{"compound": "monoclinic HfO2", "space_group": "P21/c", "system": "C on O's site, on the O site with 4 Hf neighbours at a mean 2.20 Å, net spin 0 μB at charge 0 and 1 μB at charge -1", "method": "hybrid DFT (HSE06)", "remark": "one charge is never the lowest (negative U); a lower electronic state was found; one vibration describes it poorly; such values missed their lab check", "electron–phonon coupling strength (Huang–Rhys factor) in charge state 0, from the geometry of charge state -1": 48, "effective vibrational energy ħΩ of the charge 0 state along the 0/-1 configuration coordinate [meV]": 38, "effective vibrational energy ħΩ of the charge -1 state along the 0/-1 configuration coordinate [meV]": 31}
{"compound": "polar orthorhombic (Pca21) Hf0.5Zr0.5O2 with Ca on 3.12% of the cation sites and compensating vacancies on 1.56% of the O sites", "system": "(111) film at -1% biaxial strain, one quasi-random Zr16Hf15CaO63 cell, uniform polarization reversal with the polar and spacer layers swapping roles", "method": "HSE06 on r2SCAN+rVV10 geometries", "remark": "not checked against measurements", "switching barrier E_b [meV per formula unit]": 49.3}
{"compound": "a-InZnO (In:Zn = 1:5)", "system": "Zn atom (neighbours O at 1.90, 1.91 and 1.96 Å; H at 1.71 Å; nearest metal Zn at 3.01 Å; 1.71 Å from the defect) at an O vacancy holding two H (charge +1; as two H on metals; the missing O was bonded to 4 Zn; nearest metals Zn at 1.8 Å, Zn at 1.9 Å, Zn at 2.3 Å, Zn at 2.4 Å and Zn at 3.1 Å)", "method": "HSE06 on r2SCAN geometries", "remark": "a learned potential made the glass; the structure isn't a minimum in HSE06; this form is never the stable one in HSE06", "N_s↑ − N_s↓ in the atom's PAW sphere [electrons]": -0.004, "atomic p spin population (PAW sphere) [electrons]": 0.027, "local d spin magnetization in the PAW sphere [electrons]": 0.045}
{"compound": "hydrolytic cleavage of the scandium–nitrogen bond of the ScN model compound Sc(OH)2(H2O)-NHSc(OH)2(H2O) by H2O in an aqueous medium", "system": "hydrolysis pathway, in pure water, 3 extra water molecules treated explicitly", "method": "ωB97M-V/C-PCM//B3LYP-D4", "remark": "this method missed its lab check; includes the metal's uptake of water; the metal may hold too few waters; forms with a further bridge, which can be much lower, were left out", "G(reactant complex) − G(separated reactants) at 25 °C [kJ/mol]": -89.3, "Gibbs energy of the transition state relative to the separated reactants (Sc-N breaks and H transfer, 25 °C) [kJ/mol]": -30.2, "ΔG of the product complex vs. separated reactants (25 °C) [kJ/mol]": -123.5}
{"compound": "perovskite-structured CaZrO3", "system": "(001) epilayer with -1% biaxial strain, sp. gr. P21/m, pseudocubic a ≤ b", "method": "r2SCAN+rVV10", "remark": "not checked against measurements", "unit cell parameter a [Å]": 3.959, "b [Å]": 3.959, "lattice constant c [Å]": 4.030, "V per formula unit [Å^3]": 63.14, "mean octahedron–anion–octahedron bond angle [°]": 144.5, "largest cell-angle deviation Δθ_max from 90° [°]": 2.0}
{"compound": "Ir (bulk)", "space_group": "Fm-3m", "system": "etch reaction Ir(s) + 2 HCl(g) + CO(g) → IrCl2(CO)(g) + H2(g)", "method": "r2SCAN+rVV10", "ΔE_rxn per atom removed (overall reaction) [eV]": 1.22}
{"compound": "isolated neutral Cl–Rb atom pair", "system": "minimum-energy electronic state among those found", "method": "scalar-relativistic r2SCAN", "energy of the next electron configuration found above the lowest at 0.45 Å separation [eV]": 0.77, "energy of the next electron configuration found above the lowest at 0.6 Å separation [eV]": 0.52, "energy of the next electron configuration found above the lowest at 0.7 Å separation [eV]": 0.01, "energy of the next electron configuration found above the lowest at 0.8 Å separation [eV]": 0.76, "energy of the next electron configuration found above the lowest at 0.9 Å separation [eV]": 0.62, "energy of the next electron configuration found above the lowest at 1 Å separation [eV]": 0.09}
{"compound": "zinc blende Al0.67Sc0.33N with La on 12.5% of the cation sites", "system": "stress-free, one quasi-random Al26Sc16La6N48 cell", "method": "DFT (LDA)", "remark": "not checked against measurements", "a lattice parameter [Å]": 4.627}